First-principles data

optB88-vdW gives the point defect Al_Ga in Bi5GaBa2 (#107) (substitution level 1/4) (remark: doubtful: it includes the strain energy of another functional's geometry) a ΔE_sub of 0.31 eV. DFT-r2SCAN predicts that the point defect Ga_Zn (site 4 of 4) in Zn2HgTe3 (#6) (substitution level 1/8) has a ΔE_sub of 1.09 eV.